Q: What does HSE06 hybrid DFT give for Hf2V3Mn in R-3m?
A: The bulk modulus is 179 GPa.

Q: What does r2SCAN meta-GGA give for monoclinic GePbS₂Sn₄Te₄ in #8?
A: The ΔEf is -0.3 eV/atom.

Q: What does HSE06 hybrid DFT give for tetragonal ordered InAs₀.₅P₀.₂₅Sb₀.₂₅ in #82 (biaxial ε∥ = +1%, (001) plane)?
A: The calculated electronic band gap is 0.4 eV.

Task: estimate the r2SCAN meta-GGA result for trigonal Br₆Cs₂Zr in #164.
Answer: low-frequency dielectric constant 8

Q: What does HSE06 hybrid DFT give for In2BiSbS4 in P2/m?
A: The average volume per atom is 26 Å³/atom.

Task: estimate the optB88-vdW result for rhombohedral ordered Sn₀.₅Ge₀.₅Se₀.₂₅Te₀.₇₅ in #160 (remark: doubtful: it includes the strain energy of another functional's geometry).
Answer: ΔEf -0.2 eV/atom

Q: What does WC give for cubic Li₃N in #221 (ε = +2% along [001], all other strain components zero)?
A: The calculated smallest valence-to-conduction band gap at the same k-point is 1.479 eV.

Q: What does r2SCAN meta-GGA give for monoclinic InO₄Ta in #12 (uniaxially strained by +1.5% along [010])?
A: The unit cell dimension a is 13.15 Å, the cell length b is 3.947 Å, the lattice constant c is 6.932 Å, the crystal density is 6.953 g/cm^3, the average nearest-neighbor distance ⟨dNN⟩ is 1.951 Å and the minimum distance from Ta to its nearest neighbors is 1.812 Å.

Q: What does r2SCAN meta-GGA give for wurtzite BeSe in #186 (sheared by +3% between the [11̄00] and [112̄0] axes)?
A: The ΔE vs. the undeformed cell is 2.741 meV per atom and the shearing stress is 1.693 GPa.

Q: What does r2SCAN meta-GGA give for tetragonal MoPtW₂ in #123?
A: The ΔEf is 0.0 eV/atom.

Q: What does r2SCAN meta-GGA give for monoclinic BaK₄Se₂SnTe₂ in #6?
A: The lowest optical-branch frequency at the BZ center (negative for an imaginary mode) is 31.88 cm⁻¹, the orientationally averaged electronic relative permittivity εr,∞ is 4.212 and the zero-frequency electronic refractive index (directional average) is 2.052.

Q: What does HSE06+D3 give for rhombohedral Cl in #166 (remark: doubtful: two programs disagree under rVV10)?
A: The calculated electronic band gap is 3.6 eV.